Simulation summary

Formula & Space group & Case & Method & Remark & Unstable stacking energy, atoms relaxed only perpendicular to the fault plane [mJ/m²] \\
\hline
TiN & Fm-3m & slip by 1/2[1-10] on (110) & RPBE on r²SCAN geometries & not checked against measurements & 1191 \\